Simulation summary

| crystal | space group | case | method | remark | result |
|---|---|---|---|---|---|
| Pt2In3 | #164 | Ga on the Pt site, 1 out of 12 | r²SCAN | - | density of states within about 0.4 eV of the Fermi energy 0.233 states/eV per atom |
| Co8MnAl3Ga4 | #221 | - | r²SCAN | - | formation energy from the elements -0.3 eV atom⁻¹ |
| CaPd2Sn | Pna21 | (100) surface, 11.2 Å film | HSE06 | - | theoretical bandgap energy 0.0 eV |
| SrPdSb(11-20) surface | #194 | thickness t = 4.5 Å | BEEF-vdW | - | density of states within about 0.4 eV of the Fermi energy 0.803 states/eV per atom |
| Ni3Cu2 | R-3m | (10-11) surface, 4.3 Å film | PBEsol | - | average nearest-neighbor distance 2.376 Å; distance between the top and bottom atomic planes of the slab 3.412 Å; shortest nearest-neighbor distance 2.352 Å |
| ordered Nb2W0.5Mo2.5(110) surface | #123 | thickness t = 4.5 Å | PBEsol | - | E_surf 3.0 J/m2 |
| Ti2MoNi | #123 | - | PBEsol | - | bulk modulus 176 GPa |
| VNi5 | - | thin (110)-oriented layer, thickness ≈ 9 Å, indexed as {311} in the underlying cubic cell | r²SCAN | - | density of states within about 0.2 eV of the Fermi energy 0.996 states/eV per atom |
| Pb8Se3S3Te2 | F222 | - | mBJ | doubtful | CBM effective mass 0.21 m₀ |
| Ta3W13 | #38 | - | TM | - | density of states within about 0.4 eV of the Fermi energy 0.384 states/eV per atom |
| Ti4MoC4(100) surface | #87 | thickness t = 10.1 Å | PBEsol | - | density of states within about 0.2 eV of the Fermi energy 0.468 states/eV per atom |
| ordered Cd0.8Zn0.2Te | #8 | - | PBEsol | without LO-TO splitting | highest optical phonon frequency at Γ 174 cm⁻¹ |
| Sr4Zn3Si | #25 | Ga on the Zn site (site 1 of 3), 1 out of 12 | r²SCAN | - | density of states within about 0.4 eV of the Fermi energy 0.687 states/eV per atom |
| SrBi2S4 | Cmcm | As substituting for S (next to 4 Bi), 6.25% As | GW (G0W0 from r2SCAN) | - | theoretical width of the largest electronic gap close to EF 0.609 eV; theoretical energy gap between occupied and unoccupied states 0.609 eV |
| FePd5 | Cmmm | - | MEAM (force field) | without LO-TO splitting | highest optical phonon frequency at Γ 198 cm⁻¹ |
| SnZnS2 | - | two-dimensional crystal | PBEsol | doubtful | E_vac − E_CBM 4.2 eV |
| Ti2NiZn5(100) surface | #139 | thickness t = 5.7 Å | HSE06 | doubtful: it includes the strain energy of another functional's geometry | E_surf 1.6 J/m2 |
| Pd4Ag | #166 | - | PBEsol+DMFT | - | largest local d moment surviving at long times in the paramagnet 0.156 Bohr magnetons; maximum instantaneous local moment of a d shell 0.745 Bohr magnetons |
| TiRu3RhAl3 | P4mm | (110) surface, 4.2 Å film | HSE06 | - | density of states within about 0.2 eV of the Fermi energy 0.483 states/eV per atom |
| Ta2WN3(11-20) surface | #187 | thickness t = 8.7 Å | r2SCAN+SOC | - | vacuum work function 4.7 eV |
| ThFe2Ge2 | #139 | Bi on the Ge site, 1 out of 10 | OFR2 | doubtful: it includes the strain energy of another functional's geometry | energy of substitution 1.9 eV |
| Ta2TiC2Si | #107 | neutral Si-site vacancy, 30 atoms per supercell, pure elements as reference | HSE06 | doubtful: it includes the strain energy of another functional's geometry | E_form 1.7 eV |
| Mg2NiBr6 | #12 | - | HSE06+D3 | - | highest spin moment of any atom 1.614 Bohr magnetons |
| In4AlP3As2 | #119 | - | HSE06 | - | atomic volume 26 Å³/atom |